Computed values

| Compound | Space group | System | Method | Remark | Result |
|---|---|---|---|---|---|
| GaInS₂Te | Cc | - | r²SCAN | - | atomic volume 29 Å^3/atom |
| SnGe3O6 | R3 | - | r2SCAN+rVV10 | - | atomic volume 14 Å^3/atom |
| Ti5Pb | Cmmm | - | r²SCAN | without LO-TO splitting | maximum zone-center phonon frequency (no LO-TO splitting) 282 cm⁻¹ |
| Au₂TeS | Cmc2₁ | - | PBEsol | - | enthalpy of formation 0.1 eV atom⁻¹ |
| In₄NP₂As | Cm | - | MACE-MPA-0 (machine-learned potential) | - | elastic-constant Debye temperature TD 262.7 K |
| BeCdGeS3O | P1 | -1% biaxial strain in the (010) plane | MACE-MPA-0 (machine-learned potential) | - | atomic volume 19 Å^3/atom |
| Ga₄LaSr | I-4m2 | - | r2SCAN+D3(BJ) | - | DOS near EF (about ±0.2 eV) 0.672 states/eV per atom |
| MoPAs | Cmc2₁ | - | r²SCAN | - | longest P bond length in the first coordination shell 2.493 angstrom |